{"compound": "Al(C2H5)2I on Al-terminated Al3Ta(110)", "method": "detailed balance with unit sticking on r²SCAN+rVV10//rev-vdW-DF2", "remark": "the same calculation in rev-vdW-DF2 missed its lab check on binding energies; some starts fell apart, so it may be short-lived", "log10 of the thermal desorption rate constant k_des in s⁻¹ at 200 °C": -1.6, "log10 of the thermal desorption rate constant k_des in s⁻¹ at 300 °C": 1.8, "log10 of the thermal desorption rate constant k_des in s⁻¹ at 400 °C": 4.2}
{"compound": "Hacac adsorbed on Al-terminated RuAl(100)", "system": "Hacac: acetylacetone (enol)", "method": "detailed balance with unit sticking on rev-vdW-DF2", "remark": "this method missed its lab check on binding energies; some starts fell apart, so it may be short-lived", "log10 of the thermal desorption rate constant k_des in s⁻¹ at 200 °C": -7.7, "log10 of the thermal desorption rate constant k_des in s⁻¹ at 300 °C": -3.0, "log10 of the thermal desorption rate constant k_des in s⁻¹ at 400 °C": 0.3}
{"compound": "MoOBr4 adsorbed on the Si-terminated (10-11) surface of hexagonal MoSi2", "method": "detailed balance with unit sticking on optB88-vdW//rev-vdW-DF2", "remark": "the same calculation in rev-vdW-DF2 missed its lab check on binding energies; the surface itself rearranges", "log10 of the thermal desorption rate constant k_des in s⁻¹ at 200 °C": -17.6, "log10 of the thermal desorption rate constant k_des in s⁻¹ at 300 °C": -11.3, "log10 of the thermal desorption rate constant k_des in s⁻¹ at 400 °C": -7.0}
{"compound": "BCl3 adsorbed on Co(0001)", "method": "detailed balance with unit sticking on rev-vdW-DF2", "remark": "this method missed its lab check on binding energies", "log10 of the thermal desorption rate constant k_des in s⁻¹ at 200 °C": 2.9, "log10 of the thermal desorption rate constant k_des in s⁻¹ at 300 °C": 5.1, "log10 of the thermal desorption rate constant k_des in s⁻¹ at 400 °C": 6.6}